Computed values

With WC, we obtain for WNbO5 (C2/c) a N(E) within ~0.4 eV of EF of 0.449 states/eV per atom.
Calculations on the neutral S vacancy (site 2 of 7) in W3TaS7Se (Cm) (24-atom supercell) with r2SCAN yield a N(E) within ~0.4 eV of EF of 0.285 states/eV per atom.